First-principles data

rev-vdW-DF2//r2SCAN+rVV10 predicts that the etch step *Al + *NH + HCl(g) + H2O(g) → *Al-Cl + *NH-H + H2O(g) (HCl splitting its H-Cl bond over Al and NH, with H2O as the proton's relay) on AlN(10-10) with all outermost Al and N atoms singly capped by F and H respectively (computational cell spanning 0.93 nm² in the surface plane) (remark: not checked against measurements; other bonds change too) has a reaction energy from separated reactants to separated products at the most favorable site found of 1.32 eV.
optB88-vdW//rev-vdW-DF2 predicts that the reaction SiH2Cl* → SiH2* + Cl* on Ir(111) (remark: not checked against measurements) has a reaction energy for separately adsorbed reactants and products of -0.14 eV.
rev-vdW-DF2 gives TaCl* + H* → Ta* + HCl* on the silicon-terminated (10-12) surface of TaSi2 (remark: this method puts whole depositions too far uphill) a reaction energy for separately adsorbed reactants and products of 2.71 eV.
r2SCAN on r2SCAN+rVV10 geometries gives the reaction Si-CH3 + HCl → Si-Cl + CH4 of one molecule with one Si-CH3 bond in OSG (SiCOH) with two methyl groups per three Si atoms (modeled as Si27C18O45H54) (for one 1.85 Å Si–C bond selected for low product energy, attacked Si coordinated by 3 O and 1 C, leaving C by 3 H and 1 Si, at 111°, 111° and 111° to the breaking bond) (remark: the same calculation in r2SCAN+rVV10 missed its lab check on reaction energies; the glass is a bond-switching model) a final-state energy relative to the free reactant molecule and pristine glass (by-product in the gas phase, negative if exoergic) of -1.15 eV.
RPBE//r2SCAN+rVV10 predicts that the etch step (*Si)2(*SiH)SiCl + Cl(g) → Si-Cl-Si, with the radical bridging the two atoms whose bond has parted (Cl• breaking the Si-Si dimer bond) on Si(100) 2×1 with both atoms of every dimer bearing one H (simulation cell with a 1.18 nm² cross-section parallel to the surface) (remark: not checked against measurements; its electronic state is in doubt; without the halogen atom's spin-orbit coupling) has a product energy with respect to the separated reactants of -1.01 eV.
r2SCAN+rVV10//rev-vdW-DF2 gives the elementary step OH* + * → H* + O* on Ru(0001) with 11.8 O/nm² pre-adsorbed (1.02 nm² of surface per periodic cell) (remark: not checked against measurements) a reaction energy for separately adsorbed reactants and products of 0.34 eV.
optB88-vdW//r2SCAN+rVV10 gives the reaction O-H* + WCl5 → O-WCl4* + HCl at a full inhibitor layer of aniline (bound by aniline + OH* → C6H6N* + H2O; 4.5 per nm²), less one molecule per cell, on a-Al2O3 (7.2 OH/nm²) (cell footprint 1.11 nm²) (remark: not checked against measurements; a surface atom is drawn up, over an unknown barrier; one patch of a glass that a learned potential made; the slab has a lower form) a reaction energy to the adsorbed products, relative to the separated reactants of 0.02 eV and a reaction energy from the separated reactants to the separated products of 0.42 eV.
rev-vdW-DF2 predicts that cyclo[CH2CH2CHCHCH]* → CpH* + H* on Mo(111) (remark: not checked against measurements) has a reaction energy for separately adsorbed reactants and products of -0.29 eV.